Calculated properties

| formula | space group | case | method | remark | result | experiment |
|---|---|---|---|---|---|---|
| La6RuIrAu2 | P21/c | - | r2SCAN | - | field gradient Vzz (Ir) 10.2 ×10²¹ V/m²; field gradient's asymmetry (Ir) 0.59 | - |
| HgAlSeBr | P3m1 | - | r2SCAN+rVV10 | - | field gradient Vzz (Hg) 2.03 ×10²¹ V/m²; field gradient's asymmetry (Hg) 0.00; quadrupole coupling size (Hg) 19.0 MHz; highest NQR line (Hg) 9.48 MHz | - |
| PtRb<sub>2</sub>Po<sub>2</sub> | Immm | - | r2SCAN shifted to the HSE06 gap + spin-orbit coupling | - | direct absorption at 589 nm 20 per μm | - |
| Ir<sub>4</sub>Dy<sub>3</sub>Ge<sub>13</sub> | Pm-3n | - | r2SCAN | - | field gradient Vzz (Ir) 5.76 ×10²¹ V/m²; field gradient's asymmetry (Ir) 0.00; quadrupole coupling size (Ir) 114 MHz; highest NQR line (Ir) 56.8 MHz | - |
| GaNi<sub>9</sub>Y<sub>2</sub> | Cmmm | - | r2SCAN + spin-orbit coupling | - | orbital moments (spins along b, Y) -0.003 μB; orbital moments (spins along c, Y) -0.002 μB | - |
| ZnBa<sub>2</sub>AsN | P2<sub>1</sub>/m | - | HSE06 + spin-orbit coupling | - | undoped carriers of each sign (600 K) 4.5e+14 per cm³ | - |
| MgSeO4 | Cmcm | Cr on Mg's site | r2SCAN with HSE06 band edges | further charges may be stable | transition level below conduction band (-2/-4) 0.28 eV | - |
| MgCoFeO4 | P4122 | - | HSE06 | - | calculated band gap 3.45 eV | - |
| ScNbO4 | Pnc2 | Ti on Nb's site, in the growth that favours it most | r2SCAN with HSE06 band edges | - | formation energy with Fermi level in mid gap 0.36 eV | - |
| MnRb<sub>2</sub>H<sub>5</sub> | P4/mmm | for T = 300 K | r2SCAN | - | median free path (heat carriers) 15 nm; median lifetime (heat carriers) 12 ps | - |
| Au<sub>3</sub>Nd<sub>3</sub>Sb<sub>4</sub> | I-43d | for T = 300 K | r2SCAN+rVV10 | - | frequency below which heat is carried (50%) 28 cm-1; frequency below which heat is carried (90%) 67 cm-1 | - |
| SnAuNa | Pnma | Mössbauer hyperfine parameters of 197Au | r2SCAN | - | quadrupole splitting (Au) 1.97 mm/s; field gradient Vzz (Au) 18.5 ×10²¹ V/m²; field gradient's asymmetry (Au) 0.19 | - |
| InSc<sub>5</sub> | Cmmm | - | r2SCAN | - | Curie Weiss temperature 34 K | - |
| silica(111) (α-cristobalite type)/copper(001) interface | - | - | r2SCAN+rVV10 with HSE06 band edges | - | electron barrier 2.21 eV | Cu on SiO2 (amorphous): Schottky barrier for electrons = 3.8 eV (film, metal Fermi level to SiO2 conduction band edge) |
| SnSO<sub>4</sub> | P-1 | - | r2SCAN+rVV10 | - | rms displacement at 298 K (O, a) 0.145 Å; rms displacement at 298 K (O, b) 0.130 Å; rms displacement at 298 K (O, c) 0.147 Å | - |
| Sc<sub>3</sub>YSe<sub>2</sub> | C2/m | - | r2SCAN | - | field gradient Vzz (Y) -3.35 ×10²¹ V/m²; field gradient's asymmetry (Y) 0.40 | - |
| rhombohedral perovskite AlLaO<sub>3</sub> | - | Ca<sub>La</sub>-H<sub>i</sub> pair | HSE06 | - | binding energy (positive if they attract) (Fermi level at the valence band's top) 0.24 eV; binding energy (positive if they attract) (Fermi level at mid-gap) 0.46 eV; binding energy (positive if they attract) (Fermi level at the conduction band's bottom) -0.08 eV | - |
| Fd-3m Si(100) on Pna21 BiInO3(110) | - | - | r2SCAN+rVV10 with HSE06 band edges | this method missed its lab check | conduction offset (film less substrate) -1.08 eV | - |
| Sn<sub>5</sub>NaBr<sub>12</sub> | C2/m | - | HSE06 | - | calculated band gap 0.20 eV | - |
| MnMgP<sub>2</sub>O<sub>7</sub> | C2 | - | r2SCAN+U | - | vibrational free energy (600 K) -1 meV/atom | - |
| RbCr3S5 | C2/m | - | r2SCAN | - | Neel temperature 126 K; mean field temperature 290 K; Curie Weiss temperature 50 K | - |
| InMn<sub>4</sub>GeC<sub>2</sub> | P-6m2 | - | r2SCAN + spin-orbit coupling | - | magnetic anisotropy constant -0.11 MJ/m³; magnetic anisotropy energy -0.017 meV per magnetic atom | - |
| AuCo<sub>8</sub> | I4/mmm | - | r2SCAN | - | field gradient Vzz (Au) 2.18 ×10²¹ V/m²; field gradient's asymmetry (Au) 0.00; quadrupole coupling size (Au) 28.9 MHz; highest NQR line (Au) 14.4 MHz | - |
| orthorhombic ZrSrO<sub>3</sub> | Pnma | Nb<sub>Zr</sub> defect | r2SCAN with HSE06 band edges | further charges may be stable | zero phonon line (hole capture at charge 0) 4.51 eV; relaxation energy (hole capture at charge 0) 0.97 eV; mean phonon energy (hole capture at charge 0) 84 meV; emission peak if radiative (hole capture at charge 0) 3.55 eV; emission width at 300 K (hole capture at charge 0) 0.70 eV | - |
| monoclinic ditellurium pentoxide (001)/cubic cadmium sulfide (110) interface | - | - | r2SCAN+rVV10 | - | interface dipole -0.23 eV | - |
| SnPt<sub>2</sub>MgBa | I-4m2 | - | r2SCAN | - | field gradient Vzz (Pt) 22.5 ×10²¹ V/m²; field gradient's asymmetry (Pt) 0.73 | - |
| NbMnPd6 | P4/mmm | - | r2SCAN + spin-orbit coupling | - | magnetic anisotropy constant -0.13 MJ/m³; magnetic anisotropy energy -0.10 meV per magnetic atom | - |
| P-4m2 InGaSb2(001) [zincblende (100)] on F-43m InAs(100), fit 3 | - | - | r2SCAN+rVV10 | - | work of separation 1.69 J/m²; interface dipole 0.03 eV | - |
| kesterite-type SnZnCu<sub>2</sub>S<sub>4</sub> | - | geometry optimized with r2SCAN | G0W0 from HSE06 | - | calculated least direct gap 1.61 eV | - |
| BiScO3 | Pnma | - | r2SCAN | - | hole polaron mass 7.6 m_e | - |
| FePS | P2<sub>1</sub>/c | valence-band holes | HSE06 + spin-orbit coupling | - | highest power factor over relaxation time (300 K) 11 ×10¹⁰ W/(m K² s); highest power factor over relaxation time (600 K) 30 ×10¹⁰ W/(m K² s); highest power factor over relaxation time (900 K) 46 ×10¹⁰ W/(m K² s) | - |
| Pd<sub>2</sub>AgF<sub>11</sub> | Ibam | - | r2SCAN+rVV10 shifted to the HSE06 gap | - | refractive index at 589 nm 1.33 | - |